interstitial hydrogen in amorphous Ga$_{2}$O$_{3}$ (structure 8, 180 atoms per cell) was studied in r2SCAN + transition-state theory (remark: a learned potential made the glass; not checked against measurements), where its ratio of the proton's diffusivity to the deuteron's (at 100 °C) equals 1.0, its ratio of the proton's diffusivity to the deuteron's (at 200 °C) equals 1.1, its ratio of the proton's diffusivity to the deuteron's (at 300 °C) equals 1.1 and its ratio of the proton's diffusivity to the deuteron's (at 400 °C) equals 1.1.

Within r2SCAN + transition-state theory, H interstitial in amorphous In-Ga-Zn-O (In:Ga:Zn = 2:1:1) (structure 6, 171 atoms per cell) (remark: a learned potential made the glass; not checked against measurements) is found to have a ratio of the proton's diffusivity to the deuteron's (at 100 °C) of 2.4, a ratio of the proton's diffusivity to the deuteron's (at 200 °C) of 2.0 and a ratio of the proton's diffusivity to the deuteron's (at 300 °C) of 1.8.

Within r2SCAN + transition-state theory, interstitial hydrogen in amorphous In$_{2}$O$_{3}$ (structure 7, 180 atoms per cell) (remark: a learned potential made the glass; not checked against measurements) is found to have a ratio of the proton's diffusivity to the deuteron's (at 100 °C) of 3.7.

Within r2SCAN + transition-state theory, interstitial H in amorphous In-Ga oxide (In:Ga = 1:1) (180-atom sample no. 1) (remark: a learned potential made the glass; not checked against measurements) is found to have a ratio of the proton's diffusivity to the deuteron's (at 100 °C) of 1.3, a ratio of the proton's diffusivity to the deuteron's (at 200 °C) of 1.3 and a ratio of the proton's diffusivity to the deuteron's (at 300 °C) of 1.3.